DFT results

A top Zr atom (originally bonded to 6 F) carrying 2 hfac (the surface has 2 F fewer) on β-ZrF4(100) surface (1.54 nm² cell) was studied in r2SCAN+rVV10 (remark: crowded by its periodic images), where its Zr Bader charge equals 2.89 e, its summed ligand Bader charge equals -1.29 e, its Δz(Zr), outward positive equals 0.18 Å, its length of the shortest bond between Zr and a surface atom equals 2.07 Å and its remaining surface coordination of the Zr atom, ligands excluded equals 5. Zirconium at the titanium position in anatase TiO2 (space group I4_1/amd) was studied in DFT (r2SCAN) (remark: this charge state isn't settled), where its Q_Bader(Zr), q = +2 equals 2.69 e. Zirconium at the magnesium position in MgO was studied in DFT (r2SCAN), where its Q_Bader(Zr), q = +2 equals 2.60 e, its Q_Bader(Zr), q = +1 equals 2.06 e and its Q_Bader(Zr), q = 0 equals 1.49 e. The added Zr atom (originally bonded to 6 F) carrying 1 NMe2 (the surface has 1 F fewer) on β-ZrF4(100) with one extra ZrF4 unit (1.54 nm² cell) was studied in r2SCAN+rVV10, where its Zr Bader charge equals 2.69 e, its summed ligand Bader charge equals -0.39 e, its Δz(Zr), outward positive equals 0.04 Å, its length of the shortest bond between Zr and a surface atom equals 2.10 Å and its remaining surface coordination of the Zr atom, ligands excluded equals 4. Within DFT (r2SCAN), zirconium at the gallium position in GaAs is found to have a Q_Bader(Zr), q = +1 of 1.78 e and a Q_Bader(Zr), q = 0 of 1.58 e. Within hybrid DFT (HSE06), Zr-for-W substitution in a freestanding 2H-phase WSe2 monolayer (remark: such sites, shapes and spins missed their lab check) is found to have an atomic charge of Zr by Bader partitioning, total charge -1 of 1.78 e, a M_tot (spin only, q = -2) of 0.0 μ_B, a nearest-neighbor distance of the Zr atom (to Se) in the -2 charge state of 2.63 Å and an atomic charge of Zr by Bader partitioning, total charge -2 of 1.76 e. Within DFT (r2SCAN), Zr on Al's site in wurtzite AlN (space group P63mc) is found to have a Q_Bader(Zr), q = +1 of 2.31 e, a Q_Bader(Zr), q = 0 of 1.93 e and a Q_Bader(Zr), q = -1 of 1.55 e. Within r2SCAN+rVV10, a top Zr atom (originally bonded to already come out onto the surface, 6.4 Å from its site, and has 6 F) carrying 4 Br (the surface has 4 F fewer) on fluorinated monoclinic ZrO2(-111), with 18.0 F per nm² (in a rebuilt form of the surface, 1.33 nm² cell) (remark: a state may be metastable; includes a rearrangement of the surface; the surface has many rebuilt forms, and lower ones may exist; the surface is metastable, as it has a lower form) is found to have a Zr Bader charge of 2.38 e, a summed ligand Bader charge of -2.19 e, a Δz(Zr), outward positive of 0.35 Å, a length of the shortest bond between Zr and a surface atom of 2.16 Å and a remaining surface coordination of the Zr atom, ligands excluded of 2. Zirconium at the germanium position in α-GeTe was studied in r2SCAN+rVV10, where its Q_Bader(Zr), q = +2 equals 1.76 e, its Q_Bader(Zr), q = +1 equals 1.58 e and its Q_Bader(Zr), q = 0 equals 1.52 e. Zirconium at the hafnium position in 1T-HfS2 (space group P-3m1) was studied in r2SCAN+rVV10, where its Q_Bader(Zr), q = 0 equals 2.20 e. Zirconium at the hafnium position in polar orthorhombic HfO2 (space group Pca2_1) was studied in DFT (r2SCAN) (remark: this charge state isn't settled), where its Q_Bader(Zr), q = +2 equals 2.67 e. Zirconium at the tantalum position in B-Ta2O5 (space group C2/c) was studied in DFT (r2SCAN), where its Q_Bader(Zr), q = +1 equals 2.68 e and its Q_Bader(Zr), q = -1 equals 2.71 e. Within hybrid DFT (HSE06), Zr on W's site in free-standing monolayer 2H-WTe2 (remark: such sites, shapes and spins missed their lab check) is found to have an atomic charge of Zr by Bader partitioning, total charge -1 of 1.59 e, a M_tot (spin only, q = -2) of 0.0 μ_B, a nearest-neighbor distance of the Zr atom (to Te) in the -2 charge state of 2.83 Å and an atomic charge of Zr by Bader partitioning, total charge -2 of 1.57 e. Within DFT (r2SCAN), zirconium at the lead position in tetragonal PbTiO3 (space group P4mm) is found to have a Q_Bader(Zr), q = +2 of 2.72 e. Within DFT (r2SCAN), zirconium at the aluminum position in Al7BN8 (space group Cm) (an ordered alloy, on the 4b site with 4 N neighbours at a mean 1.90 Å) is found to have a Q_Bader(Zr), q = +1 of 2.30 e, a Q_Bader(Zr), q = 0 of 1.98 e and a Q_Bader(Zr), q = -1 of 1.50 e. Zirconium at the arsenic position in monoclinic As2Te3 (on the 4i site with 6 Te neighbours at a mean 2.87 Å) was studied in r2SCAN+rVV10, where its Q_Bader(Zr), q = +1 equals 1.75 e and its Q_Bader(Zr), q = -1 equals 1.68 e.